Ti(0001) on Pd2Si(11−21) (Fe2P structure); r²SCAN+rVV10; interface distance d$_{int}$ 2.01 Å
MgF$_{2}$(110) covered by Au(001); r²SCAN+rVV10; interface distance d$_{int}$ 2.20 Å
Nb-terminated NbB$_{2}$(0001) covered by TiN(001); r²SCAN+rVV10; interface distance d$_{int}$ 2.19 Å
Cd(0001) on Sr-ended SrSnO3(010) (orthorhombic perovskite structure); r²SCAN+rVV10; interface distance d$_{int}$ 2.91 Å
corundum-structured In$_{2}$O$_{3}$(11$\bar{2}$0) covered by Cu(111); r²SCAN+rVV10; interface distance d$_{int}$ 1.40 Å
layered boron nitride-structured BN(0001) covered by Pd(001); r²SCAN+rVV10; interface distance d$_{int}$ 2.73 Å
TiC(110) covered by Co(0001); r²SCAN+rVV10; interface distance d$_{int}$ 1.51 Å
CuPd(110) on AlN(11−20) (wurtzite structure); r²SCAN+rVV10; interface distance d$_{int}$ 2.02 Å
Mo$_{2}$C(101) covered by AgMg(110); r²SCAN+rVV10; interface distance d$_{int}$ 2.02 Å
LiYF$_{4}$(112) covered by In(101); r²SCAN+rVV10; interface distance d$_{int}$ 2.60 Å
WC-terminated W$_{2}$C(110) covered by Al(001); r²SCAN+rVV10; interface distance d$_{int}$ 1.41 Å
InTaO$_{4}$(010) covered by V(110); r²SCAN+rVV10; interface distance d$_{int}$ 1.14 Å
diamond-structured C(111) covered by In(101); r²SCAN+rVV10; interface distance d$_{int}$ 2.75 Å
Mo$_{2}$C(110) covered by Al(001); r²SCAN+rVV10; interface distance d$_{int}$ 1.47 Å
corundum-structured Al$_{2}$O$_{3}$(11$\bar{2}$0) covered by Cu$_{3}$Au(111); r²SCAN+rVV10; interface distance d$_{int}$ 1.96 Å
BeO(11$\bar{2}$0) covered by Pt(001); r²SCAN+rVV10; interface distance d$_{int}$ 2.16 Å
Bi$_{2}$O$_{3}$($\bar{1}$01) covered by Rh(001); r²SCAN+rVV10; interface distance d$_{int}$ 1.98 Å
diamond-structured C(001) covered by Pt(111); r²SCAN+rVV10; interface distance d$_{int}$ 1.93 Å
Ta-terminated Ta$_{2}$N(10$\bar{1}$1) covered by La(111); r²SCAN+rVV10; interface distance d$_{int}$ 2.03 Å
AgMg(110) on Al-ended AlB2(10−14) (aluminium diboride structure); r²SCAN+rVV10; interface distance d$_{int}$ 1.81 Å
MoN(10$\bar{1}$0) covered by Ti(0001); r²SCAN+rVV10; interface distance d$_{int}$ 1.00 Å
bixbyite-structured In$_{2}$O$_{3}$(110) covered by Nb(110); r²SCAN+rVV10; interface distance d$_{int}$ 1.30 Å
Sn(100) on CaTiO3(100) (orthorhombic perovskite structure); r²SCAN+rVV10; interface distance d$_{int}$ 2.21 Å
baddeleyite-structured HfO$_{2}$($\bar{1}$11) covered by TiAl(101); r²SCAN+rVV10; interface distance d$_{int}$ 1.23 Å